Calculated properties

r²SCAN gives BaGe₇As₁₂ (No. 148) a ΔH_f of -0.21 eV per atom.
rMS-RPBEl gives the (001) surface of Zr4N5 (C2/m) (20.4 Å film) (remark: doubtful: it includes the strain energy of another functional's geometry) a γ_surf of 1.16 J m⁻².
r²SCAN gives the (010) surface of CsK2Cl3 (Immm) (13.1 Å film) a γ_surf of 0.11 J m⁻².
HSE06 predicts that Rb₂Li₂Zn₂Te₃S (No. 5) has an electron band mass of 0.21 m0.
r²SCAN gives neutral Cᵢ in Sc₃CoAl₃Sn₂ (No. 157) (calculated in a cell of 27 atoms) a DOS within ~0.4 eV of E_F of 0.409 states/eV per atom.
HSE06 predicts that Sc₅Ag₄Al(1 1 0) surface (No. 123) (9.6 Å thick film) has an E_vac − E_F of 3.71 eV.
LDA gives Ge(P) (site 2 of 2) in Ga₅AlP₂As₄ (No. 156) (1-in-8 replacement) (remark: doubtful) a net μ_spin per cell of 0.000 μB and a highest spin moment of any atom of 0.000 μB.
SCAN predicts that C substituting for Ge (site 3 of 5) in SnGe5Si8 (Imm2) (1 in 10) has a calculated max. energy gap near E_F of 0.374 eV and a calculated E_gap (HOMO-LUMO) of 0.374 eV.
r²SCAN gives Pb₄SnSe₂Te₃(0 1 0) surface (No. 8) (4.4 Å thick film) a VBM depth below vacuum of 4.90 eV.
PBEsol gives a (10-11) film of Ta5Nb2Ni6 (about 8 Å thick (on the ordered crystal's own axes), with Mo for the outermost Nb) a mean nearest-neighbour distance of 2.493 angstrom, a thickness excluding van der Waals radii of 7.560 angstrom and a distance from a substituted site to the nearest host atom in the film of 2.627 angstrom.
MACE-MPA-0 (machine-learned potential) gives MnFeCo₃Pd₃ (No. 12) a Debye characteristic temperature from elastic data of 396.8 K.
N12-SX predicts that Cs3RbGe2Cl6Br2 (Amm2) (remark: doubtful: it includes the strain energy of another functional's geometry) has an energy relative to the composition-weighted average of Cs₂GeCl₃Br and Rb₂GeCl₃Br in their I4mm forms of -1.360 meV atom⁻¹.
HSE06 predicts that InGa₂As₂Sb(1 0 0) surface (No. 119) (6.3 Å thick film) has an electron affinity χ of 4.44 eV.
HISS gives LiO(0 0 1) surface (No. 62) (6.2 Å thick film) an electron affinity χ of 0.89 eV.
CAM-B3LYP predicts that MgCdZn₄Te₆ (No. 25) has a calculated max. energy gap near E_F of 4.963 eV and a calculated E_gap (HOMO-LUMO) of 4.963 eV.
PBEsol predicts that a (110)-oriented film of GdCu₂In (around 9 angstroms thick, outermost gadolinium swapped out for titanium) has a DOS within ~0.2 eV of E_F of 0.724 states/eV per atom, a spin polarization near E_F of -0.74 % and a highest spin moment of any atom of 6.988 μB.
HSE06 gives Sc₂CF₂ MXene an atomic volume of 13.3 Å3/atom.
HSE06 predicts that the (010) surface of Na2US3 (C2/m) (5.9 Å film) has an electron affinity χ of 2.92 eV.
HSE06 predicts that a neutral Mo vacancy (15-fold site) in Mo10Si5P (C2) (32-atom cell, from the pure elements) (remark: doubtful: it includes the strain energy of another functional's geometry) has a ΔE_f of 1.64 eV.
r²SCAN gives MoZr₂N₃ (No. 11) a mean bond length at the Mo site for 6-fold coordination of 2.269 angstrom.
PET-OMAD-S (machine-learned potential) predicts that BaN₆ (No. 11) has an atomic volume of 15.9 Å3/atom.
PBEsol gives a neutral Ni vacancy in Ni2AlO4 (I41/amd) (28-atom cell) a DOS within ~0.4 eV of E_F of 0.376 states/eV per atom, a spin polarization near E_F of 65.57 %, a net μ_spin per cell of 7.999 μB and a highest spin moment of any atom of 1.352 μB.
r²SCAN predicts that a (100)-oriented film of Ta₆Ru₅Rh (approximately 12 Å in thickness, {110}-oriented in the parent tetragonal frame, manganese in place of the outermost ruthenium) (remark: doubtful) has an E_vac − E_F of 4.45 eV.
r²SCAN predicts that Hg₃S₂Se(0 1 0) surface (No. 9) (12.7 Å thick film) has a γ_surf of 0.20 J m⁻².